We ran vdW-DF-cx+SOC on Fe6ZnGe (P4/mmm) and found that its N(E) within ~0.2 eV of EF is 0.545 states/eV per atom, its maximum site-projected spin moment is 2.436 μ_B and its maximum absolute local orbital moment is 0.062 μ_B.
When CrGa2Se4 (P-3m1) is calculated with TM, the N(E) within ~0.2 eV of EF is 0.451 states/eV per atom, the spin polarisation in the vicinity of the Fermi level is 64.66 % and the maximum site-projected spin moment is 3.514 μ_B.
When LaAgZn2 (R3m) is calculated with DFT-PBEsol, the N(E) within ~0.2 eV of EF is 0.826 states/eV per atom, the Fermi-surface average of vF is 3.590 10⁵ m/s, the isotropic shear modulus μ (Hill approximation) is 20.33 GPa, the aggregate Young's modulus Y (VRH) is 55.45 GPa, the elastic stiffness c11 is 115.0 GPa and the elastic stiffness c12 is 53.10 GPa.
When Ta2WB4 (Immm) is calculated with DFT-PBEsol, the N(E) within ~0.2 eV of EF is 0.307 states/eV per atom, the isotropic shear modulus μ (Hill approximation) is 210.4 GPa, the aggregate Young's modulus Y (VRH) is 517.8 GPa, the Poisson's ratio (Hill) is 0.230, the polycrystalline longitudinal elastic wave velocity vl is 6.558 km/s and the polycrystalline shear wave velocity is 3.882 km/s.
We ran DFT-PBEsol on TiNbGeC (P-6m2) and found that its N(E) within ~0.2 eV of EF is 0.561 states/eV per atom, its isotropic shear modulus μ (Hill approximation) is 89.09 GPa, its aggregate Young's modulus Y (VRH) is 230.8 GPa, its elastic stiffness c11 is 268.5 GPa, its elastic stiffness c12 is 143.7 GPa and its elastic stiffness c13 is 142.8 GPa.
We ran DFT-r2SCAN on In3GaTe6 (R3) and found that its N(E) within ~0.2 eV of EF is 0.147 states/eV per atom.
When TaRu2 (P-6m2) is calculated with DFT-PBEsol, the N(E) within ~0.2 eV of EF is 1.012 states/eV per atom, the isotropic shear modulus μ (Hill approximation) is 66.96 GPa, the aggregate Young's modulus Y (VRH) is 185.9 GPa, the elastic stiffness c11 is 403.6 GPa, the elastic stiffness c12 is 236.7 GPa and the elastic stiffness c13 is 178.2 GPa.
When L12 Pt3Al (biaxially strained by +0.8% in the (110) plane) is calculated with DFT-PBEsol, the N(E) within ~0.2 eV of EF is 0.665 states/eV per atom, the Fermi-surface average of vF is 3.841 10⁵ m/s, the strain-induced change in total energy is 2.544 meV per atom and the direction-averaged in-plane stress σip (positive for tension) is 3.462 GPa.
We ran r2SCAN+D3(BJ) on LaBiRuAlO6 (R3) (external pressure of 12 GPa) and found that its N(E) within ~0.2 eV of EF is 0.384 states/eV per atom, its spin polarisation in the vicinity of the Fermi level is -99.81 % and its maximum site-projected spin moment is 0.630 μ_B.
We ran DFT-HSE06 on CoMg (Pm-3m) and found that its N(E) within ~0.2 eV of EF is 0.338 states/eV per atom, its spin polarisation in the vicinity of the Fermi level is -20.33 % and its maximum site-projected spin moment is 1.962 μ_B.
We ran vdW-DF-C09 on La2Au3Ag (Pmm2) (lattice parameters set to La2Au3Cu values) and found that its N(E) within ~0.2 eV of EF is 0.686 states/eV per atom.
We ran DFT-HSE06 on HfTa2W3 (P-3m1) (on the lattice of TiTa2W3) and found that its N(E) within ~0.2 eV of EF is 0.833 states/eV per atom.
We ran DFT (LDA) on LaIrAl3 (I4mm) and found that its N(E) within ~0.2 eV of EF is 0.606 states/eV per atom.
We ran DFT (LDA) on CaLaS2 (P4/mmm) and found that its N(E) within ~0.2 eV of EF is 0.326 states/eV per atom and its Fermi-surface average of vF is 7.038 10⁵ m/s.
We ran DFT-HSE06 on Cd2Fe3Si (R-3m) and found that its N(E) within ~0.2 eV of EF is 0.263 states/eV per atom, its spin polarisation in the vicinity of the Fermi level is -48.25 % and its maximum site-projected spin moment is 2.999 μ_B.
When Mo2Ru3Ni (P-6m2) (sheared by +2.25% between the [11-20] and [1-100] axes) is calculated with DFT-HSE06, the N(E) within ~0.2 eV of EF is 0.597 states/eV per atom, the spin polarisation in the vicinity of the Fermi level is -0.30 % and the maximum site-projected spin moment is 0.968 μ_B.